DFT results

ωB97X-D3(BJ) predicts that an intermediate of the gas-phase reaction Hf(CH3O)(MeCp)2(CH3) + Si(NH2)4 → Hf(MeCp)2(CH3)(NH2) + Si(NH2)3(OCH3) (singlet, with both the old and the new bonds; second reactant: a molecular model of an amino group; surface modeled: silicon nitride) has a Si-O bond distance (bond that forms during the reaction) of 1.93 Å and a Mayer bond order for the silicon–oxygen bond established in the course of the reaction of 0.49.
B3LYP-D4/C-PCM predicts that the first intermediate in the aqueous cleavage of the Si-O bond of SiF3-OPO(OH)2 (a cluster model of phosphosilicate glass) by HF2⁻ (3 further explicit waters, etchant at 1 mol/L, associative path; at this point: adduct) has a Si–O(leaving group) distance of 1.644 Å.
B3LYP-D4/C-PCM gives the second transition state in the aqueous cleavage of the Si-O bond of Si(OH)2-O in the ring Si(OH)2O(SiH2O)4 (a cluster model of SiO2) by HF with H3O⁺ (3 further explicit waters, etchant at 1 mol/L, its parts already together, associative path; at this point: H transfer) a Si–O(leaving group) distance of 1.781 Å and an imag. freq. (abs. value) of 415 cm-1.
B3LYP-D4/C-PCM predicts that the second transition state in the aqueous cleavage of the Si-O bond of Si(OH)3-OH by F⁻ (3 further explicit waters, etchant at 1 mol/L, associative path; at this point: Si-O breaks and 2 H transfers) has a Si–O(leaving group) distance of 2.150 Å and an imag. freq. (abs. value) of 210 cm-1.
B3LYP-D4/C-PCM gives the third transition state in the aqueous cleavage of the Si-O bond of Si(OH)3-OZr(OH)3 (a cluster model of a silicate of Zr) by HF with H3O⁺ (3 further explicit waters, etchant at 1 mol/L, its parts already together, associative path; at this point: Si-O breaks) a Si–O(leaving group) distance of 2.289 Å and an imag. freq. (abs. value) of 158 cm-1.
B3LYP-D4/C-PCM predicts that the intermediate in the aqueous cleavage of the Si-O bond of Si(OH)3-OSi(OH)3 (a cluster model of SiO2) by water (no further explicit waters, etchant at 1 mol/L, associative path; at this point: adduct) has a Si–O(leaving group) distance of 1.737 Å.
B3LYP-D4/C-PCM predicts that the second transition state in the aqueous cleavage of the Si-O bond of Si(CH3)-O at a corner of the cage Si4O6, whose other corners bear H (a cluster model of a low-k organosilicate) by HF2⁻ (3 further explicit waters, etchant at 1 mol/L, associative path; at this point: Si-O breaks and 2 H transfers) has a Si–O(leaving group) distance of 2.146 Å and an imag. freq. (abs. value) of 140 cm-1.
B3LYP-D4/C-PCM predicts that the second intermediate in the aqueous cleavage of the Si-O bond of SiF3-OSi(OH)3 (a cluster model of SiO2) by HF with acetic acid (3 further explicit waters, etchant at 1 mol/L, its parts already together, associative path; at this point: adduct) has a Si–O(leaving group) distance of 1.709 Å.
PBE0-D3(BJ) predicts that gaseous Si(CH3)3(OC(CH3)(CHC(CH3)(O))) has a r(Si–O) of 1.68 Å and a r(Si–C) of 1.86 Å.
B3LYP-D4/C-PCM predicts that the intermediate in the aqueous cleavage of the Si-O bond of SiH(SiH3)2-OH (a cluster model of silicon) by HF (3 further explicit waters, etchant at 1 mol/L, associative path; at this point: adduct) has a Si–O(leaving group) distance of 1.911 Å, a Si–F bond distance (new bond) of 1.781 Å and a ∠(new bond, bond to LG) of 175 degrees.
B3LYP-D4/C-PCM predicts that the first intermediate (IM1) of the aqueous Si(OH)2F-OSiH3 + NH3 reaction (Si–O cleavage, SiO2 cluster model) (3 further explicit waters, etchant at 1 mol/L, associative path; at this point: adduct) has a Si–O(leaving group) distance of 1.663 Å, a Si–N bond distance (new bond) of 1.959 Å and a ∠(new bond, bond to LG) of 88 degrees.
B3LYP-D4/C-PCM gives the second transition state in the aqueous cleavage of the Si-O bond of SiF2-O in the ring SiF2O(SiH2O)2 (a cluster model of strained SiO2) by H3PO4 (3 further explicit waters, etchant at 1 mol/L, associative path; at this point: H transfer) a Si–O(leaving group) distance of 1.890 Å and an imag. freq. (abs. value) of 491 cm-1.
B3LYP-D4/C-PCM predicts that the second transition state for Si–O bond cleavage by aqueous F⁻ in the SiO2 cluster model Si(OSiH3)(OH)2-OSiH3 (3 further explicit waters, etchant at 1 mol/L, associative path; at this point: Si-O breaks) has a Si–O(leaving group) distance of 2.429 Å and an imag. freq. (abs. value) of 113 cm-1.
B3LYP-D4/C-PCM gives the fifth transition state in the aqueous cleavage of the Si-O bond of SiF3-OB(OH)3⁻ (a cluster model of borosilicate glass) by H3PO4 (3 further explicit waters, etchant at 1 mol/L, associative path; at this point: Si-O breaks) a Si–O(leaving group) distance of 2.450 Å and an imag. freq. (abs. value) of 60 cm-1.
ωB97X-D3(BJ) predicts that the transition state of the gas-phase reaction CH3C(O)OH + Si(OH)3(Si(OH)3) → SiH(OH)3 + Si(OH)3(OC(O)(CH3)) (singlet path; second reactant: a molecular model of an oxygen vacancy, which is an Si-Si bond; surface modeled: silica) has an interatomic distance R(Si-O) of the incipient bond of 1.80 Å and a Mayer bond index for the forming Si-O bond of 0.73.
B3LYP-D4/C-PCM gives the TS1 structure for attack of H2SO4 on Si(OH)3-OSi(OH)3 (a molecular model of SiO2) leading to Si–O cleavage in water (3 further explicit waters, etchant at 1 mol/L, its parts already together, associative path; at this point: Si-O forms and H transfer) a Si–O(leaving group) distance of 1.636 Å, an imag. freq. (abs. value) of 88 cm-1, a silicon–oxygen separation along the forming bond of 2.188 Å and an angle θ between the incipient bond and the bond to the leaving group (LG) of 81 degrees.